Simulation summary

Calculations on tetrakis(ethylmethylamido)hafnium adsorbed on a full inhibitor layer of butanal (bound by butanal → C4H7O* + ½ H2; 3.8 per nm²) on bare Ru(0001) (1.57 nm² cell) with transition-state theory on optB88-vdW//r²SCAN+rVV10 (remark: not checked against measurements; with estimated vibrations) yield a base-10 logarithm of the rate constant for desorption of the intact molecule in s⁻¹ at 150 °C of 9.3, a base-10 logarithm of the rate constant for desorption of the intact molecule in s⁻¹ at 250 °C of 11.5 and a base-10 logarithm of the rate constant for desorption of the intact molecule in s⁻¹ at 350 °C of 12.9.
With transition-state theory on optB88-vdW//r²SCAN+rVV10, we obtain for BCl3 adsorbed on Si(110) at 1 ML H coverage (one H on every top-layer Si) (cell footprint 1.25 nm²) (remark: not checked against measurements) a base-10 logarithm of the rate constant for desorption of the intact molecule in s⁻¹ at 150 °C of 12.0, a base-10 logarithm of the rate constant for desorption of the intact molecule in s⁻¹ at 250 °C of 12.6 and a base-10 logarithm of the rate constant for desorption of the intact molecule in s⁻¹ at 350 °C of 13.0.
Calculations on H2 adsorbed on amorphous SiO2 surface with 4.1 OH groups per nm² after bis(tert-butylimido)bis(dimethylamido)molybdenum reacts with O-H* to form O-Mo(NtBu)2(NMe2)* and release dimethylamine (cell footprint 1.45 nm²) with transition-state theory on rev-vdW-DF2//r²SCAN+rVV10 (remark: not checked against measurements; one patch of a glass that a learned potential made; the slab has a lower form) yield a base-10 logarithm of the rate constant for desorption of the intact molecule in s⁻¹ at 150 °C of 12.8, a base-10 logarithm of the rate constant for desorption of the intact molecule in s⁻¹ at 250 °C of 12.7, a base-10 logarithm of the rate constant for desorption of the intact molecule in s⁻¹ at 350 °C of 12.7 and a base-10 logarithm of the rate constant for desorption of the intact molecule in s⁻¹ at 450 °C of 12.6.
With transition-state theory on rev-vdW-DF2//r²SCAN+rVV10, we obtain for H2 adsorbed on β-Si3N4(0001) with 6.0 OH and 6.0 NH per nm², carrying the product of O-H* + MoF6 → O-MoF5* + HF (cell footprint 1.50 nm²) (remark: not checked against measurements; the slab has a lower form) a base-10 logarithm of the rate constant for desorption of the intact molecule in s⁻¹ at 350 °C of 13.0 and a base-10 logarithm of the rate constant for desorption of the intact molecule in s⁻¹ at 450 °C of 13.0.
Calculations on Mo(CO)6 adsorbed on a full inhibitor layer of methanethiol (bound by MeSH → CH3S* + ½ H2; 8.1 per nm²) on bare tungsten(110) (cell footprint 1.48 nm²) with transition-state theory on optB88-vdW//r²SCAN+rVV10 (remark: not checked against measurements; with estimated vibrations) yield a base-10 logarithm of the rate constant for desorption of the intact molecule in s⁻¹ at 150 °C of 11.6 and a base-10 logarithm of the rate constant for desorption of the intact molecule in s⁻¹ at 250 °C of 12.5.
Calculations on tetrakis(dimethylamido)hafnium adsorbed on a full inhibitor layer of butanethiol (bound by BuSH → C4H9S* + ½ H2; 5.9 per nm²), less one molecule per cell, on bare molybdenum(110) (cell footprint 1.54 nm²) with transition-state theory on optB88-vdW//r²SCAN+rVV10 (remark: not checked against measurements; with estimated vibrations) yield a base-10 logarithm of the rate constant for desorption of the intact molecule in s⁻¹ at 150 °C of 10.9 and a base-10 logarithm of the rate constant for desorption of the intact molecule in s⁻¹ at 250 °C of 12.5.
With transition-state theory on rev-vdW-DF2//r²SCAN+rVV10, we obtain for bis(ethylcyclopentadienyl)ruthenium adsorbed on a full inhibitor layer of aniline (bound by aniline + OH* → C6H6N* + H2O; 4.5 per nm²) on amorphous Al2O3 with 7.2 OH per nm² (1.11 nm² cell) (remark: not checked against measurements; one patch of a glass that a learned potential made; the slab has a lower form; with estimated vibrations) a base-10 logarithm of the rate constant for desorption of the intact molecule in s⁻¹ at 150 °C of 12.4.
With transition-state theory on r²SCAN+rVV10, we obtain for tetrakis(dimethylamido)hafnium adsorbed on a full inhibitor layer of pyridine (bound by pyridine → C5H4N* + ½ H2; 4.5 per nm²) on pristine TiN(100) (cell footprint 1.78 nm²) (remark: not checked against measurements; with estimated vibrations) a base-10 logarithm of the rate constant for desorption of the intact molecule in s⁻¹ at 150 °C of 12.3.
With transition-state theory on HSE06-D3(BJ)//r²SCAN+rVV10, we obtain for tetrakis(dimethylamido)hafnium adsorbed on a full inhibitor layer of acetic acid (bound by AcOH + OH* → C2H3O2* + H2O; 3.9 per nm²) on amorphous Ta2O5 with 4.7 OH/nm² (cell footprint 1.27 nm²) (remark: not checked against measurements; one patch of a glass that a learned potential made; the slab has a lower form; with estimated vibrations) a base-10 logarithm of the rate constant for desorption of the intact molecule in s⁻¹ at 150 °C of 12.9.
Calculations on tricarbonyl(trimethylenemethane)ruthenium adsorbed on a full inhibitor layer of acetylacetone (enol) (bound by Hacac + OH* → C5H7O2* + H2O; 3.0 per nm²) on hydroxylated monoclinic ZrO2(-111) facet bearing 4.5 bridging OH groups per square nanometer (cell footprint 1.33 nm²) with transition-state theory on HSE06-D3(BJ)//r²SCAN+rVV10 (remark: not checked against measurements; with estimated vibrations) yield a base-10 logarithm of the rate constant for desorption of the intact molecule in s⁻¹ at 150 °C of 12.9.
With transition-state theory on ωB97M-V//r²SCAN+rVV10, we obtain for trichloro(cyclopentadienyl)hafnium adsorbed on a full inhibitor layer of bis(dimethylamino)dimethylsilane (bound by SiMe2(NMe2)2 + H* → SiC4H12N* + C2H7N; 1.7 per nm²) on amorphous HfO2 with 6.7 OH/nm² (cell footprint 1.19 nm²) (remark: not checked against measurements; one patch of a glass that a learned potential made; with estimated vibrations) a base-10 logarithm of the rate constant for desorption of the intact molecule in s⁻¹ at 150 °C of 11.3 and a base-10 logarithm of the rate constant for desorption of the intact molecule in s⁻¹ at 250 °C of 12.6.
Calculations on tetrakis(ethylmethylamido)hafnium adsorbed on a full inhibitor layer of butylphosphonic acid (bound by BuPO3H2 → PC4H10O3* + ½ H2; 5.4 per nm²) on bare copper(111) (cell footprint 1.48 nm²) with transition-state theory on optB88-vdW//r²SCAN+rVV10 (remark: not checked against measurements; with estimated vibrations) yield a base-10 logarithm of the rate constant for desorption of the intact molecule in s⁻¹ at 150 °C of 11.9.
Calculations on tricarbonyl(trimethylenemethane)ruthenium adsorbed on a full inhibitor layer of butylphosphonic acid (bound by BuPO3H2 + OH* → PC4H10O3* + H2O; 3.4 per nm²), less one molecule per cell, on amorphous TiO2 with 4.1 OH per nm² (1.46 nm² cell) with transition-state theory on r²SCAN+rVV10 (remark: not checked against measurements; a better pose may have been missed; one patch of a glass that a learned potential made; the reference layer relaxed to a lower form; with estimated vibrations) yield a base-10 logarithm of the rate constant for desorption of the intact molecule in s⁻¹ at 150 °C of 12.4.